1. triclinic Ti8RuCu2Te [P-1]: HSE06+D3 mean atomic volume 15.0 Å³ per atom
2. MgSn2Sb2 [C2], no spin: r²SCAN+rVV10 formation enthalpy -0.15 eV/atom
3. Nb7C2 [Pmn21]: DFT-r2SCAN calculated band-gap energy 0.00 eV
4. trigonal Ti5FeSb6(10-11) [P-3m1]: DFT-r2SCAN E_surf 1.17 J/m2
5. tetragonal In2GeSe [I-42d]: r²SCAN+rVV10 density ρ 5.42 g/cm³, decomposition energy ΔEd (compound minus competing phases) 15 meV/atom, E_coh 3.33 eV/atom
6. monoclinic MnScTiO5 [P2_1]: r²SCAN+U density ρ 4.32 g/cm³, decomposition energy ΔEd (compound minus competing phases) 10 meV/atom
7. II-Ni4Nb2O9: r²SCAN+U modulus of rigidity (G) 77 GPa, elastic modulus 201 GPa
8. LuCr4Si2 [Pnnm]: DFT-r2SCAN mean atomic volume 15.1 Å³ per atom
9. orthorhombic NdRu2O5 [Pnma]: DFT-HSE06 (remark: 4f levels left out) calculated smallest valence-to-conduction band separation at the same k-point 1.74 eV
10. orthorhombic CaHgSn [Pnma]: r²SCAN+rVV10 modulus of rigidity (G) 20 GPa, elastic modulus 53 GPa
11. trigonal MgSc2GaTiN5 [P3m1]: DFT-r2SCAN formation enthalpy -1.54 eV/atom
12. orthorhombic Ti2Te3 [Pbcn]: r²SCAN+rVV10 compression modulus 60 GPa
13. rhombohedral MoFe3Al6Si2 [R-3m]: DFT-r2SCAN density ρ 4.84 g/cm³, decomposition energy ΔEd (compound minus competing phases) 112 meV/atom, E_coh 4.40 eV/atom, D(EF) 0.29 per eV per atom
14. ReSeS [P-1]: r²SCAN+rVV10 formation enthalpy -0.55 eV/atom
15. orthorhombic BaCaAu2As2(201) [Pnnm]: r²SCAN+rVV10 valence band maximum below the vacuum level 3.55 eV
16. trigonal NaFe5O8 [P-3c1]: r²SCAN+U mean atomic volume 11.0 Å³ per atom